[DD-PBE0] triclinic CaSbO4 [P-1, No. 2], point defect F(O) (site 2 of 4), 1 in 16 (remark: doubtful): computed largest energy gap near the Fermi level = 2.580 eV